Calculated properties

When TiZrPb$_{2}$O$_{6}$ (Amm2, No. 38) is calculated with MACE-MPA-0 (machine-learned potential) (remark: doubtful: it relaxed to a cell whose proportions differ from the given one's by over 8%; without LO-TO splitting), the highest optical phonon frequency at Γ is 786 cm^-1.
We ran r2SCAN meta-GGA on GaAlBa (P$\bar{6}$m2, No. 187) (remark: without LO-TO splitting) and found that its highest optical phonon frequency at Γ is 265 cm^-1.